DFT results

1. C32H34N2O2Se2 (P-1): rVV10 directional harmonic mean hole mass ⟨1/m_h*⟩⁻¹ 4.580 m0, isotropic shear modulus μ (Hill approximation) 4.61 GPa, Hill-averaged Young's modulus 12.41 GPa, ν_VRH 0.345
2. C20H13Br2As (P-1): HSE06+D3 average volume per atom 12.1 Å3/atom
3. Zr3O (P6322), +1% biaxial strain in the (0001) plane: GGA-PBEsol electronic DOS in a window of about ±0.2 eV centered on the Fermi energy 0.699 states/eV per atom, strain energy per atom 2.647 meV atom⁻¹, mean in-plane stress σ_∥ (positive = tensile) 2.490 GPa
4. MgNiPt2 (P4/mmm), spins antiparallel between neighbouring (001) planes: mBEEF (remark: doubtful: it includes the strain energy of another functional's geometry) ΔE relative to the ferromagnetic (FM) start 9.12 meV per Ni atom